Compound	Symmetry	System	Method	Remark	Result
ordered Mg0.5Zn0.5SnO3	No. 146	+3.6% biaxial strain in the (0001) plane, other dimensions held	rigid-ion Morse (force field)	-	E_strained − E_unstrained 33.58 meV atom⁻¹; average in-plane normal stress (+ tensile, − compressive) 12.11 GPa
NbMo7N8	P3m1	-1% uniaxial strain along [0001]	SevenNet-l3i5 (machine-learned potential)	-	E_strained − E_unstrained 1.348 meV atom⁻¹; tension-positive uniaxial stress -4.061 GPa
HfTiS4	-	sheet, +2% biaxial strain in its plane	PBE	-	E_strained − E_unstrained 7.402 meV atom⁻¹; avg. in-plane σ_2D (tension > 0) 1.748 N/m
zinc-blende CdTe	F-43m	+1% uniaxial strain along [111], other dimensions held	bond-order (force field)	-	E_strained − E_unstrained 0.668 meV atom⁻¹; tension-positive uniaxial stress 0.626 GPa
Pb2ZrGeO6	No. 38	-3.6% biaxial strain in the (100) plane, other dimensions held	revPBE	-	E_strained − E_unstrained 19.75 meV atom⁻¹; average in-plane normal stress (+ tensile, − compressive) -6.857 GPa
GaAs	-	+1.5% biaxial strain in the (110) plane	PBEsol+D3(BJ)	-	E_strained − E_unstrained 4.454 meV atom⁻¹; average in-plane normal stress (+ tensile, − compressive) 2.273 GPa
Mo2SSeTe2	P3m1	-0.75% biaxial strain in the (0001) plane	SevenNet-0+D3(BJ) (machine-learned potential)	-	E_strained − E_unstrained 1.480 meV atom⁻¹; average in-plane normal stress (+ tensile, − compressive) -1.486 GPa
SbSBr	No. 62	-2% biaxial strain in the (010) plane	PET-OMAD-S+D3(BJ) (machine-learned potential)	-	E_strained − E_unstrained 3.257 meV atom⁻¹; average in-plane normal stress (+ tensile, − compressive) -1.111 GPa
nevskite (BiSe)	-	-1.6% biaxial strain in the (0001) plane	SevenNet-l3i5+D3(BJ) (machine-learned potential)	-	E_strained − E_unstrained 2.258 meV atom⁻¹; average in-plane normal stress (+ tensile, − compressive) -0.784 GPa
ZrTa3Nb4N8	No. 156	+1% biaxial strain in the (0001) plane	PET-MAD-S 1.6 (machine-learned potential)	-	E_strained − E_unstrained 4.042 meV atom⁻¹; average in-plane normal stress (+ tensile, − compressive) 5.906 GPa
ordered Sn0.5Ge0.5	No. 12	+3% biaxial strain in the (010) plane	GFN1-xTB (tight binding)	doubtful: it relaxed to a cell whose proportions differ from the given one's by over 8%	E_strained − E_unstrained 34.50 meV atom⁻¹; average in-plane normal stress (+ tensile, − compressive) 8.569 GPa
Ruddlesden-Popper Ba2SnO4	I4/mmm	+1.5% biaxial strain in the (110) plane	PBEsol	-	E_strained − E_unstrained 4.404 meV atom⁻¹; average in-plane normal stress (+ tensile, − compressive) 3.012 GPa
1T-HfSe2	No. 164	+1% biaxial strain in the (0001) plane	LDA	-	E_strained − E_unstrained 2.196 meV atom⁻¹; average in-plane normal stress (+ tensile, − compressive) 1.479 GPa
Ba2NbTiO6	No. 123	+4.5% shear strain between [100] and [001]	PET-OMat-S (machine-learned potential)	-	E_strained − E_unstrained 8.169 meV atom⁻¹; shearing stress 4.257 GPa
GeSe	-	two-dimensional structure, +1% biaxial strain in its plane	PBE	-	E_strained − E_unstrained 1.346 meV atom⁻¹; avg. in-plane σ_2D (tension > 0) 0.496 N/m
Cu2InGaSe4	I-4	+1.5% uniaxial strain along [001]	PBEsol	-	E_strained − E_unstrained 0.662 meV atom⁻¹; tension-positive uniaxial stress 0.668 GPa
γ-TeO2	P212121	+1.5% biaxial strain in the (001) plane, other dimensions held	PBE	-	E_strained − E_unstrained 0.426 meV atom⁻¹; average in-plane normal stress (+ tensile, − compressive) 0.565 GPa
Cd2ZnS2Se	No. 44	-1.6% biaxial strain in the (010) plane	Stillinger-Weber (force field)	-	E_strained − E_unstrained 5.458 meV atom⁻¹; average in-plane normal stress (+ tensile, − compressive) -2.268 GPa
cubic BAs	F-43m	-2.4% biaxial strain in the (001) plane, other dimensions held	PET-OMat-S (machine-learned potential)	-	E_strained − E_unstrained 17.27 meV atom⁻¹; average in-plane normal stress (+ tensile, − compressive) -8.621 GPa
Co2AlSi2	No. 164	+3.38% shear strain between [11-20] and [0001]	MACE-MPA-0 (machine-learned potential)	-	E_strained − E_unstrained 3.193 meV atom⁻¹; shearing stress 2.443 GPa
Sr3Zr3Co2Ni2	No. 8	+1% biaxial strain in the (100) plane	PET-OMat-S (machine-learned potential)	-	E_strained − E_unstrained 1.061 meV atom⁻¹; average in-plane normal stress (+ tensile, − compressive) 0.682 GPa
KRbAl2Ge2O8	P3	+3% biaxial strain in the (0001) plane	PBEsol	-	E_strained − E_unstrained 8.232 meV atom⁻¹; average in-plane normal stress (+ tensile, − compressive) 2.905 GPa
WMoSi4	P2	+1.6% biaxial strain in the (010) plane	SevenNet-0 (machine-learned potential)	-	E_strained − E_unstrained 4.778 meV atom⁻¹; average in-plane normal stress (+ tensile, − compressive) 3.461 GPa
ordered CdSe0.5Te0.5	No. 156	-1.5% biaxial strain in the (11-20) plane, other dimensions held	LDA	-	E_strained − E_unstrained 5.503 meV atom⁻¹; average in-plane normal stress (+ tensile, − compressive) -1.813 GPa
δ-WN	No. 187	+3% biaxial strain in the (0001) plane	PET-MAD-S 1.6 (machine-learned potential)	-	E_strained − E_unstrained 27.29 meV atom⁻¹; average in-plane normal stress (+ tensile, − compressive) 13.79 GPa
MgCd2SnO4	No. 38	-2% uniaxial strain along [010]	MACE-MPA-0+D3(BJ) (machine-learned potential)	doubtful: it relaxed to a cell whose proportions differ from the given one's by over 8%	E_strained − E_unstrained 1.036 meV atom⁻¹; tension-positive uniaxial stress -1.168 GPa
t-HfO2	-	-2% uniaxial strain along [001]	PBE	-	E_strained − E_unstrained 4.565 meV atom⁻¹; tension-positive uniaxial stress -6.030 GPa
TiTaSiGe	No. 47	-2% biaxial strain in the (001) plane	MACE-MPA-0 (machine-learned potential)	-	E_strained − E_unstrained 6.838 meV atom⁻¹; average in-plane normal stress (+ tensile, − compressive) -3.557 GPa
MnFeCo	No. 156	+2.4% uniaxial strain along [11-20]	MEAM (force field)	-	E_strained − E_unstrained 3.040 meV atom⁻¹; tension-positive uniaxial stress 3.339 GPa
Hg2ZnTe3	No. 5	+2% biaxial strain in the (100) plane	r2SCAN	-	E_strained − E_unstrained 1.908 meV atom⁻¹; average in-plane normal stress (+ tensile, − compressive) 0.480 GPa
w-BN	-	-2.4% biaxial strain in the (0001) plane	PET-OMAD-S (machine-learned potential)	-	E_strained − E_unstrained 23.01 meV atom⁻¹; average in-plane normal stress (+ tensile, − compressive) -27.27 GPa
InSbSeTe2	No. 44	+1.2% biaxial strain in the (001) plane	SevenNet-l3i5 (machine-learned potential)	-	E_strained − E_unstrained 1.477 meV atom⁻¹; average in-plane normal stress (+ tensile, − compressive) 0.629 GPa